AgCuIn2Te4 [I-42m] | r2SCAN+rVV10 | average Bader charge of Ag 0.12 e | average Bader charge of Cu 0.22 e | average Bader charge of In 0.82 e | average Bader charge of Te -0.49 e
Sc6Ni5Rh [Cmmm] | r2SCAN | bandwidth of hyperbolic dispersion 0.00 eV | interband ε2 averaged over 800–2500 nm 16
SrCoF4 [I4/mcm] | r2SCAN+U | electron band mass 2.60 mₑ
Y2CS [R3m] | r2SCAN | V/N 19 Å^3/atom
Ta4Nb3Fe [P4/mmm] | r2SCAN | distance between the nearest tantalum and iron atoms 2.73 angstrom | distance between the nearest tantalum and niobium atoms 2.82 angstrom
Li3Pd4Ge [I4/mmm] | r2SCAN | average Bader charge of Li 0.84 e | average Bader charge of Pd -0.71 e | average Bader charge of Ge 0.30 e
GdNi2O4 [C2/c] | r2SCAN+U | site-averaged Gd spin moment (incl. induced contributions) 7 μB
InGaBr3 [P21/c] | r2SCAN+rVV10 | indium 5s occupation number per atom 1.9 | indium 5s band centre (filled states only, valence band top at zero) -2.27 eV | indium 5p occupation number per atom 0.8 | gallium 4s occupation number per atom 1.1 | gallium 4s band centre (filled states only, valence band top at zero) -6.53 eV | gallium 4p occupation number per atom 1.7
MgTa2Ir3Sb3 [Cc] | r2SCAN | calculated lowest direct bandgap including spin-orbit interaction 1.09 eV
VOF2 (vanadium oxydifluoride) [P21/c] | r2SCAN+U | calculated direct band gap 1.98 eV
Sc2MgSiC [P4/mmm] | r2SCAN | scandium 3d occupation number per atom 1.8 | Sc 3d-band center vs. EF (occupied states) -2.39 eV | silicon 3p occupation number per atom 3.6 | Si 3p-band center vs. EF (occupied states) -2.12 eV | carbon 2p occupation number per atom 3.8 | C 2p-band center vs. EF (occupied states) -2.49 eV
Rb2BaNb2O7 [C2/m] | r2SCAN | average Bader volume of Rb 24.5 Å^3 | average Bader volume of Ba 20.8 Å^3 | average Bader volume of Nb 9.1 Å^3 | average Bader volume of O 14.0 Å^3
La4Pt3Sn [Pmm2] | r2SCAN | Fermi-level density of states 0.60 per eV per atom
Ba3FeUS6 [R-3c] | HSE06 | calculated direct band gap 2.36 eV
Na3Co(NO2)6 [R-3] | r2SCAN+U | stiffness coefficient c15 0.6 GPa
KNaPb2As2 [P3m1] | r2SCAN+rVV10 | splitting of the top two valence bands 0.63 eV